| crystal | symmetry | method | remark | net magnetization [μB/atom] |
|---|---|---|---|---|
| Ba13Ir2Cd4 | Immm | r²SCAN | - | 0.15 |
| Cl3Cu3Te4 | #20 | r2SCAN+rVV10 | - | 0.00 |
| CoO4U | #74 | r2SCAN+U | the magnetic order is undecided | 0.50 |
| Fe6Ge6Y | #191 | r²SCAN | - | 0.00 |
| CdSe4SnTl2 | #15 | r2SCAN+rVV10 | - | 0.00 |
| UTa3C2N2 | P-3m1 | r²SCAN | - | 0.00 |
| AuF4Na | #140 | r2SCAN+rVV10 | - | 0.00 |
| AgF3Ni | #162 | r2SCAN+U | - | 0.00 |